FrZnSbTe3 (Cmcm) / r²SCAN+rVV10 / reflectance at a wavelength of 450 nm: 39 % / reflectance at a wavelength of 550 nm: 45 % / reflectance at a wavelength of 633 nm: 41 % / reflectance at a wavelength of 650 nm: 41 %
intermetallic Na2Tl7 (P-31m, trigonal) / r²SCAN / hyperbolic bandwidth: 0.00 eV / mean interband ε″ (800–2500 nm): 62
PdThPH (P-6m2, hexagonal) / r²SCAN / density of states at the Fermi level with spin-orbit coupling: 0.14 per eV per atom
Rb4TlLa3O8 (R-3m) / r²SCAN shifted to the HSE06 gap / long-wavelength refractive index: 1.95 / ε_∞: 3.79 / index of refraction n for 589 nm light: 2.02 / long-wavelength birefringence: 0.110 / birefringence (λ = 589 nm): 0.133 / optical absorption edge at 1 μm⁻¹ (direct transitions only): 2.87 eV
Cs2MnPo2 (Ibam) / HSE / computed VBM–CBM gap: 2.38 eV
intermetallic Zr2PdPt9 (P4/mmm, tetragonal) / r²SCAN / mean interband ε″ (800–2500 nm): 37
PaSiB (P-6m2, hexagonal) / r²SCAN / formation enthalpy: -0.59 eV/atom
intermetallic ScHf2Pt9 (P4/mmm, tetragonal) / r²SCAN / scandium 3d occupation number per atom: 1.8 / centre of gravity of the occupied Sc 3d states with respect to the Fermi energy: -3.23 eV / hafnium 5d occupation number per atom: 2.9 / centre of gravity of the occupied Hf 5d states with respect to the Fermi energy: -3.95 eV / platinum 5d occupation number per atom: 9.0 / centre of gravity of the occupied Pt 5d states with respect to the Fermi energy: -3.61 eV